At the Boltzmann equation in PET-MAD, on a structure that the potential relaxed and DFT didn't level, InGeTe in R-3m, No. 166 (temperature: 300) shows a phonon ⟨Γ/ω⟩ at room temperature (MLIP, BTE) of 0.60 %, a κ_C/(κ_P + κ_C) at room temperature (phonon BTE, ML potential) of 0.00 %, a four-phonon scattering rate normalized to the total rate for heat-carrying phonons at room temperature (BTE with MLP force constants) of 19.0 % and a Λ at κ_cum/κ_L = 0.5 (MLP-based phonon BTE, 300 K) of 80.2 nm.

At the Boltzmann equation in PET-OMat, on a structure that the potential relaxed and DFT didn't level, CuPtF6 in P-1 (temperature: 300) shows a phonon ⟨Γ/ω⟩ at room temperature (MLIP, BTE) of 5.95 %, a κ_C/(κ_P + κ_C) at room temperature (phonon BTE, ML potential) of 12.57 %, a four-phonon scattering rate normalized to the total rate for heat-carrying phonons at room temperature (BTE with MLP force constants) of 11.1 % and a Λ at κ_cum/κ_L = 0.5 (MLP-based phonon BTE, 300 K) of 9.6 nm.

According to Boltzmann equation in PET-MAD, on a structure that the potential relaxed and DFT didn't, LiIrSe₂ in R-3m, No. 166 (temperature: 300) has a phonon ⟨Γ/ω⟩ at room temperature (MLIP, BTE) of 17.77 %.

According to Boltzmann equation in PET-MAD, on a structure that the potential relaxed and DFT didn't, Rb₂CuVO₄ in C2/m, No. 12 (temperature: 300) has a phonon ⟨Γ/ω⟩ at room temperature (MLIP, BTE) of 18.90 %.

According to Boltzmann equation in PET-MAD, on a structure that the potential relaxed and DFT didn't, cesium metaphosphate (CsPO₃) in P-42₁c, No. 114 (temperature: 300) has a phonon ⟨Γ/ω⟩ at room temperature (MLIP, BTE) of 9.90 %.

According to Boltzmann equation in PET-MAD, on a structure that the potential relaxed and DFT didn't, Tl₂In₂SeS₃ in R-3m, No. 166 (temperature: 300) has a phonon ⟨Γ/ω⟩ at room temperature (MLIP, BTE) of 10.51 %.

At the Boltzmann equation in PET-OMat, on a structure that the potential relaxed and DFT didn't level, FeAlBP₃O₁₂ in P6₃, No. 173 (temperature: 300) shows a phonon ⟨Γ/ω⟩ at room temperature (MLIP, BTE) of 1.80 %, a κ_C/(κ_P + κ_C) at room temperature (phonon BTE, ML potential) of 11.66 %, a four-phonon scattering rate normalized to the total rate for heat-carrying phonons at room temperature (BTE with MLP force constants) of 14.4 % and a Λ at κ_cum/κ_L = 0.5 (MLP-based phonon BTE, 300 K) of 36.8 nm.

At the Boltzmann equation in PET-MAD, on a structure that the potential relaxed and DFT didn't level, Cs₂NaP₃O₉ in R3, No. 146 (temperature: 300) shows a phonon ⟨Γ/ω⟩ at room temperature (MLIP, BTE) of 11.40 %.

At the Boltzmann equation in PET-MAD, on a structure that the potential relaxed and DFT didn't level, NaGeBr3 in R3c (temperature: 300) shows a phonon ⟨Γ/ω⟩ at room temperature (MLIP, BTE) of 10.20 %.

At the Boltzmann equation in PET-MAD, on a structure that the potential relaxed and DFT didn't level, Ag2Ba3Ge2Te8 in I-42d (temperature: 300) shows a phonon ⟨Γ/ω⟩ at room temperature (MLIP, BTE) of 18.55 %.

At the Boltzmann equation in PET-MAD, on a structure that the potential relaxed and DFT didn't level, Ag₂HgTeI₂ in Cmc2₁, No. 36 (temperature: 300) shows a phonon ⟨Γ/ω⟩ at room temperature (MLIP, BTE) of 11.98 %.

At the Boltzmann equation in PET-MAD, on a structure that the potential relaxed and DFT didn't level, Cs2TlCuSnTe4 in P212121 (temperature: 300) shows a phonon ⟨Γ/ω⟩ at room temperature (MLIP, BTE) of 8.49 %.

According to Boltzmann equation in PET-MAD, on a structure that the potential relaxed and DFT didn't, Cs4Cu2Hg2Cd3S8 in C2 (temperature: 300) has a phonon ⟨Γ/ω⟩ at room temperature (MLIP, BTE) of 8.22 %.

At the Boltzmann equation in PET-MAD, on a structure that the potential relaxed and DFT didn't level, NaSrI₂Br in Pnma, No. 62 (temperature: 300) shows a phonon ⟨Γ/ω⟩ at room temperature (MLIP, BTE) of 8.20 %.

At the Boltzmann equation in PET-MAD, on a structure that the potential relaxed and DFT didn't level, K₂MgTiO₄ in Pca2₁, No. 29 (temperature: 300) shows a phonon ⟨Γ/ω⟩ at room temperature (MLIP, BTE) of 9.20 %.

At the Boltzmann equation in PET-MAD, on a structure that the potential relaxed and DFT didn't level, Rb₂BaGeTe₄ in P2₁2₁2₁, No. 19 (temperature: 300) shows a phonon ⟨Γ/ω⟩ at room temperature (MLIP, BTE) of 8.11 %.